Computed values

Compound, Symmetry, System, Functional, Remark, Result
SiCl(CH3)2(NH2) + NH3 → SiCl(CH3)(NH2)2 + CH4 (gas-phase protonolysis), -, -, transition-state theory with Eckart tunneling on PBE0-D3(BJ)//ωB97X-D3(BJ), the same calculation in ωB97M-V missed its lab check on rates, common logarithm of the high-pressure limiting rate coefficient in cm³ molecule⁻¹ s⁻¹ at 100 °C -36.1; common logarithm of the high-pressure limiting rate coefficient in cm³ molecule⁻¹ s⁻¹ at 200 °C -31.6; common logarithm of the high-pressure limiting rate coefficient in cm³ molecule⁻¹ s⁻¹ at 300 °C -28.5; common logarithm of the high-pressure limiting rate coefficient in cm³ molecule⁻¹ s⁻¹ at 400 °C -26.3
3C-carborundum, "F-43m, no. 216", "carbon–vacancy defect pair (CSi–VSi), in its lowest form at each charge", HSE06, the spin is unsure; not checked against measurements, "(0/-1) charge transition level above the VBM at -1.5% hydrostatic volume change 1.478 eV; (0/-1) charge transition level above the VBM at +1.5% hydrostatic volume change 1.518 eV; charge transition level ε(0/-1) relative to the VBM at -2% biaxial strain in the (001) plane, most favorable defect orientation 1.416 eV; charge transition level ε(0/-1) relative to the VBM at +2% biaxial strain in the (001) plane, most favorable defect orientation 1.421 eV; (0/-1) charge transition level above the VBM at -1% strain under uniaxial stress along [110], most favorable defect orientation 1.426 eV; (0/-1) charge transition level above the VBM at +1% strain under uniaxial stress along [110], most favorable defect orientation 1.474 eV"
tetragonal ordered AlSb0.5As0.5, "P-4m2, no. 115", "selenium atom occupying an antimony lattice site (SeSb), an ordered alloy", r2SCAN+rVV10 with HSE06 band edges, this method missed its lab check, highest stable charge state 1 e; minimum stable charge q_min 0.00 e
the aqueous cleavage of the In-O bond of In(OH)2(H2O)-OIn(OH)2(H2O) (a cluster model of In2O3) by HCl, -, "3 further explicit waters, etchant at 1 mol/L, its parts already together, a path on which the metal first binds the new group", PBE0-D3(BJ)/SMD//B3LYP-D4, "this method missed its lab check; the metal has fewer neighbors than in many solids, so may react far more easily than its film; the metal may hold too few waters; ωB97M-V's barriers on metals are below measured ones; forms with a further bridge, which can be much lower, were left out", "log₁₀(k_TST/s⁻¹) per bond (25 °C, [preassociated etchant] = 1 M) 8.2"